{"compound": "V4CrRu6Te", "space_group": "I4/mmm", "method": "DFT-r2SCAN", "remark": "the magnetic order is undecided", "largest site-resolved magnetic moment [μB]": 2.27, "saturation magnetization [T]": 0.00, "magnitude of the spin polarization at the Fermi level [%]": 0.00, "energy by which FM order is favored over the best competing order [meV per magnetic atom]": -1}
{"compound": "Cd1 Si11 Y16", "space_group": "P-4, no. 81", "method": "DFT-r2SCAN", "remark": "the magnetic order is undecided", "largest site-resolved magnetic moment [μB]": 0.14, "saturation magnetization [T]": 0.03, "magnitude of the spin polarization at the Fermi level [%]": 50}
{"compound": "Co1 Ti1 Zn2", "space_group": "F-43m, no. 216", "method": "DFT-r2SCAN", "largest site-resolved magnetic moment [μB]": 1.54, "saturation magnetization [T]": 0.00, "magnitude of the spin polarization at the Fermi level [%]": 0.00, "energy by which FM order is favored over the best competing order [meV per magnetic atom]": -34.7}
{"compound": "nickel stannate", "space_group": "Pna21, no. 33", "method": "DFT-HSE06", "largest site-resolved magnetic moment [μB]": 1.69, "saturation magnetization [T]": 0.00, "energy by which FM order is favored over the best competing order [meV per magnetic atom]": -11}